{"formula": "hcp Ru(112̄0) capped with a thin melt-quenched TiN layer", "case": "areal atomic density of layer 45 nm⁻², 2 samples averaged, 80 Å² periodic surface cell", "xc": "PBEsol + Boltzmann transport", "remark": "the same calculation in r2SCAN missed its lab check; a learned potential made the layer; so thin a layer can crystallize, which makes the result depend on the cell", "degree of diffuse electron scattering, 1 - p (0 when purely specular)": 0.688, "⟨Δρ·d⟩ per surface, average over current directions, thick film [μΩ cm nm]": 5.32, "dρ/d(1/t) per surface in the thick-film limit, J ∥ [0001] [μΩ cm nm]": 3.06, "dρ/d(1/t) per surface in the thick-film limit, J ∥ [11̄00] [μΩ cm nm]": 7.58}
{"formula": "hcp Ru(101̄0) with 4.3 × 10¹⁴ O atoms/cm², randomly deposited and annealed", "case": "mean of 2 samples, cut with its top layer 0.78 Å above the next, 92 Å² surface cell", "xc": "PBEsol + Boltzmann transport", "remark": "the same calculation in r2SCAN missed its lab check", "degree of diffuse electron scattering, 1 - p (0 when purely specular)": 0.831, "⟨Δρ·d⟩ per surface, average over current directions, thick film [μΩ cm nm]": 5.63, "dρ/d(1/t) per surface in the thick-film limit, J ∥ [12̄10] [μΩ cm nm]": 7.42, "dρ/d(1/t) per surface in the thick-film limit, J ∥ [0001] [μΩ cm nm]": 3.85}
{"formula": "tungsten (110) surface (bcc) with one chemisorbed or physisorbed tantalum atom per cell", "case": "surface unit cell of area 114 Å²", "xc": "LAK + Boltzmann transport", "remark": "the same calculation in r2SCAN missed its lab check", "degree of diffuse electron scattering, 1 - p (0 when purely specular)": 0.397, "⟨Δρ·d⟩ per surface, average over current directions, thick film [μΩ cm nm]": 6.48, "dρ/d(1/t) per surface in the thick-film limit, J ∥ [001] [μΩ cm nm]": 8.74, "dρ/d(1/t) per surface in the thick-film limit, J ∥ [11̄0] [μΩ cm nm]": 4.21, "diffuse scattering cross section per defect [Å²]": 41.9, "rise in ρd above the clean-surface value, normalised to one defect per nm² [μΩ cm nm]": 6.85}
{"formula": "Al-terminated L12 Al3Sc(210) with a flat, clean surface", "case": "primitive surface cell", "xc": "r2SCAN + Boltzmann transport", "remark": "this method missed its lab check on pure metals", "degree of diffuse electron scattering, 1 - p (0 when purely specular)": 0.638, "⟨Δρ·d⟩ per surface, average over current directions, thick film [μΩ cm nm]": 16.32, "dρ/d(1/t) per surface in the thick-film limit, J ∥ [001] [μΩ cm nm]": 11.89, "dρ/d(1/t) per surface in the thick-film limit, J ∥ [12̄0] [μΩ cm nm]": 20.80, "pre-relaxation diffuseness 1 - p of electron scattering (0 if perfectly specular)": 0.640, "resistivity increase due to surface scattering times film thickness, per surface, for thick films with specularity set to zero [μΩ cm nm]": 25.58}
{"formula": "(100) face of bcc molybdenum carrying 8.2 C atoms/nm² annealed from a random as-deposited configuration", "case": "averaged over 2 configurations, surface cell area 159 Å²", "xc": "LAK + Boltzmann transport", "remark": "the same calculation in r2SCAN missed its lab check; the bare face reconstructs in this cell", "degree of diffuse electron scattering, 1 - p (0 when purely specular)": 0.767, "surface-scattering contribution to the resistivity–thickness product per surface, thick-film limit [μΩ cm nm]": 10.31}
{"formula": "fcc Rh(110) with 0.5 ML of Rh adatoms on random lattice sites", "case": "averaged over 2 configurations, surface cell area 123 Å²", "xc": "LAK + Boltzmann transport", "remark": "the same calculation in r2SCAN missed its lab check", "degree of diffuse electron scattering, 1 - p (0 when purely specular)": 0.835, "⟨Δρ·d⟩ per surface, average over current directions, thick film [μΩ cm nm]": 4.96, "dρ/d(1/t) per surface in the thick-film limit, J ∥ [11̄0] [μΩ cm nm]": 3.96, "dρ/d(1/t) per surface in the thick-film limit, J ∥ [001] [μΩ cm nm]": 5.97}
{"formula": "C-adsorbed CuAl₂(001) (θ phase, Al-terminated, one adatom per supercell)", "case": "surface unit cell of area 144 Å²", "xc": "PBEsol + Boltzmann transport", "remark": "the same calculation in r2SCAN missed its lab check on pure metals", "degree of diffuse electron scattering, 1 - p (0 when purely specular)": 0.501, "surface-scattering contribution to the resistivity–thickness product per surface, thick-film limit [μΩ cm nm]": 9.51, "diffuse scattering cross section per defect [Å²]": 47.4, "rise in ρd above the clean-surface value, normalised to one defect per nm² [μΩ cm nm]": 8.99}
{"formula": "thin Cu₂O layer, melted and quenched, on top of an fcc-Cu(100) surface", "case": "areal atomic density of layer 38 nm⁻², 2 samples averaged, 102 Å² periodic surface cell", "xc": "LAK + Boltzmann transport", "remark": "the same calculation in r2SCAN missed its lab check; a learned potential made the layer", "degree of diffuse electron scattering, 1 - p (0 when purely specular)": 0.772, "surface-scattering contribution to the resistivity–thickness product per surface, thick-film limit [μΩ cm nm]": 8.80}
{"formula": "Al-terminated D513 Ni2Al3(10-10) with a flat, clean surface", "case": "primitive surface cell", "xc": "PBEsol + Boltzmann transport", "remark": "the same calculation in r2SCAN missed its lab check on pure metals", "degree of diffuse electron scattering, 1 - p (0 when purely specular)": 0.304, "⟨Δρ·d⟩ per surface, average over current directions, thick film [μΩ cm nm]": 8.66, "dρ/d(1/t) per surface in the thick-film limit, J ∥ [12̄10] [μΩ cm nm]": 3.71, "dρ/d(1/t) per surface in the thick-film limit, J ∥ [0001] [μΩ cm nm]": 13.63, "pre-relaxation diffuseness 1 - p of electron scattering (0 if perfectly specular)": 0.239, "resistivity increase due to surface scattering times film thickness, per surface, for thick films with specularity set to zero [μΩ cm nm]": 28.50}
{"formula": "pristine Al-terminated (101) surface of Os₂Al₃-type Ru₂Al₃", "case": "as-cut d_12 = 0.60 Å, second layer (Ru), 1x1 surface unit cell", "xc": "r2SCAN + Boltzmann transport", "remark": "this method missed its lab check on pure metals", "degree of diffuse electron scattering, 1 - p (0 when purely specular)": 0.902, "⟨Δρ·d⟩ per surface, average over current directions, thick film [μΩ cm nm]": 40.46, "dρ/d(1/t) per surface in the thick-film limit, J ∥ [010] [μΩ cm nm]": 5.02, "dρ/d(1/t) per surface in the thick-film limit, J ∥ [101̄] [μΩ cm nm]": 75.85, "pre-relaxation diffuseness 1 - p of electron scattering (0 if perfectly specular)": 0.872, "resistivity increase due to surface scattering times film thickness, per surface, for thick films with specularity set to zero [μΩ cm nm]": 44.86}
{"formula": "fluorite AuAl2(110) roughened by a half-monolayer strip of its own atoms between two straight steps", "case": "step spacing ≈ 12.0 Å, surface cell area 102 Å²", "xc": "PBEsol + Boltzmann transport", "remark": "the same calculation in r2SCAN missed its lab check on pure metals; the bare face reconstructs in this cell", "degree of diffuse electron scattering, 1 - p (0 when purely specular)": 0.480, "⟨Δρ·d⟩ per surface, average over current directions, thick film [μΩ cm nm]": 8.43, "excess resistivity–thickness product per surface in the thick-film limit, with current along the [11̄0] step edges [μΩ cm nm]": 6.40, "thickness times the resistivity added by one surface of a thick film, for current crossing the steps along [001] [μΩ cm nm]": 10.50}
{"formula": "thin Si₃N₄ layer, melted and quenched, on top of an fcc-Al(111) surface", "case": "areal atomic density of layer 51 nm⁻², 2 samples averaged, 111 Å² periodic surface cell", "xc": "PBEsol + Boltzmann transport", "remark": "the same calculation in r2SCAN missed its lab check; a learned potential made the layer", "degree of diffuse electron scattering, 1 - p (0 when purely specular)": 0.917, "surface-scattering contribution to the resistivity–thickness product per surface, thick-film limit [μΩ cm nm]": 8.18}
{"formula": "Pnma Rh2Si(010) with one adsorbed F atom per cell", "case": "surface unit cell of area 80 Å²", "xc": "r2SCAN + Boltzmann transport", "remark": "this method missed its lab check on pure metals; a wider cell would probably scatter more", "degree of diffuse electron scattering, 1 - p (0 when purely specular)": 0.646, "⟨Δρ·d⟩ per surface, average over current directions, thick film [μΩ cm nm]": 15.18, "dρ/d(1/t) per surface in the thick-film limit, J ∥ [100] [μΩ cm nm]": 20.35, "dρ/d(1/t) per surface in the thick-film limit, J ∥ [001] [μΩ cm nm]": 10.02, "diffuse scattering cross section per defect [Å²]": 16.4, "rise in ρd above the clean-surface value, normalised to one defect per nm² [μΩ cm nm]": 3.86}
{"formula": "CsCl-type RhAl(110) with 8.0 H atoms per nm², deposited at random and annealed", "case": "mean of 2 samples, 100 Å² surface cell", "xc": "r2SCAN + Boltzmann transport", "remark": "this method missed its lab check on pure metals; a wider cell would probably scatter more", "degree of diffuse electron scattering, 1 - p (0 when purely specular)": 0.399, "⟨Δρ·d⟩ per surface, average over current directions, thick film [μΩ cm nm]": 11.30, "dρ/d(1/t) per surface in the thick-film limit, J ∥ [001] [μΩ cm nm]": 14.07, "dρ/d(1/t) per surface in the thick-film limit, J ∥ [11̄0] [μΩ cm nm]": 8.56}
{"formula": "single F adsorbate per surface cell on the (110) surface of CsCl-type RuAl", "case": "surface unit cell of area 101 Å²", "xc": "LAK + Boltzmann transport", "remark": "the same calculation in r2SCAN missed its lab check on pure metals", "degree of diffuse electron scattering, 1 - p (0 when purely specular)": 0.559, "⟨Δρ·d⟩ per surface, average over current directions, thick film [μΩ cm nm]": 6.12, "dρ/d(1/t) per surface in the thick-film limit, J ∥ [001] [μΩ cm nm]": 2.07, "dρ/d(1/t) per surface in the thick-film limit, J ∥ [11̄0] [μΩ cm nm]": 10.18, "diffuse scattering cross section per defect [Å²]": 15.2, "rise in ρd above the clean-surface value, normalised to one defect per nm² [μΩ cm nm]": 1.66}
{"formula": "single H adsorbate per surface cell on the (110) surface of CsCl-type IrAl", "case": "surface unit cell of area 101 Å²", "xc": "LAK + Boltzmann transport", "remark": "the same calculation in r2SCAN missed its lab check on pure metals; a wider cell would probably scatter more", "degree of diffuse electron scattering, 1 - p (0 when purely specular)": 0.343, "⟨Δρ·d⟩ per surface, average over current directions, thick film [μΩ cm nm]": 16.76, "dρ/d(1/t) per surface in the thick-film limit, J ∥ [001] [μΩ cm nm]": 6.70, "dρ/d(1/t) per surface in the thick-film limit, J ∥ [11̄0] [μΩ cm nm]": 27.12, "diffuse scattering cross section per defect [Å²]": 5.9, "rise in ρd above the clean-surface value, normalised to one defect per nm² [μΩ cm nm]": 2.87}